Computed values

the gas-phase reaction Al(N(CH3)2)2Cl → AlH(N(CH3)2)Cl + CH3NCH2 by ωB97M(2)//PBE0-D3(BJ) (remark: the same calculation in ωB97M-V missed its lab check on main-group barriers) -> single-step activation enthalpy at 298 K 180.2 kJ mol⁻¹
gas-phase reaction Sn(OMe)4 → SnH(OMe)3 + HCHO by ωB97M-V//PBE0-D3(BJ) (remark: not checked against measurements) -> single-step enthalpy barrier at 298 K 206.7 kJ mol⁻¹, Gibbs free energy of activation at 298 K and 1 bar (one step) 211 kJ mol⁻¹, Gibbs free energy of activation at 500 K and 1 bar (one step) 212 kJ mol⁻¹, Gibbs free energy of activation at 700 K and 1 bar (one step) 213 kJ mol⁻¹
gas-phase reaction MoOCl4 + SiF(OSiH3)3 → Mo(OSi(OSiH3)3)Cl4F, second reactant: a molecular model of a fluoride; surface modeled: silica by PW6B95-D3(BJ)//ωB97X-D3(BJ) (remark: not checked against measurements) -> singlet TS enthalpy relative to isolated reactants (T = 298 K) 108.8 kJ mol⁻¹
gas-phase reaction Nb(NtBu)(OtBu)3 → Nb(NtBu)(OH)(OtBu)2 + Me2C=CH2 by ωB97M-V//PBE0-D3(BJ) (remark: not checked against measurements) -> single-step enthalpy barrier at 298 K 242.4 kJ mol⁻¹, Gibbs free energy of activation at 298 K and 1 bar (one step) 237 kJ mol⁻¹, Gibbs free energy of activation at 500 K and 1 bar (one step) 234 kJ mol⁻¹, Gibbs free energy of activation at 700 K and 1 bar (one step) 231 kJ mol⁻¹
gas-phase reaction SiF3(NHtBu) → SiF3(NH2) + Me2C=CH2 by CCSD(T)//PBE0-D3(BJ) (remark: not checked against measurements) -> single-step enthalpy barrier at 298 K 289.3 kJ mol⁻¹
gas-phase reaction MoOF4 + cyclo[OSiH2OSiH2OSiH2OSiH2] → MoO(OSiH2OSiH2OSiH2OSiH2F)F3, second reactant: a molecular model of a siloxane ring of four Si; surface modeled: silica by ωB97M-V//ωB97X-D3(BJ) (ωB97X-V for some structures) (remark: not checked against measurements) -> singlet TS enthalpy relative to isolated reactants (T = 298 K) 14.1 kJ mol⁻¹
gas-phase oxidative addition of CH3CH2I to PtCl2(CO) to form Pt(C2H5)Cl2I(CO) by r2SCAN-D4//ωB97X-D3(BJ) (remark: the same calculation in ωB97M-V missed its lab check on activation energies; backside and radical paths weren't searched) -> singlet TS enthalpy relative to isolated reactants (T = 298 K) -5.9 kJ mol⁻¹
gas-phase reaction SeCl2 + NH3 → SeCl(NH2) + HCl by r2SCAN-D4//PBE0-D3(BJ) (remark: not checked against measurements; the saddle lies below the separated products; the barrier from the reactants' complex may be much higher) -> enthalpy of activation, ΔH‡, at T = 298 K for a single step, with separated reactants as the zero of enthalpy -4.9 kJ mol⁻¹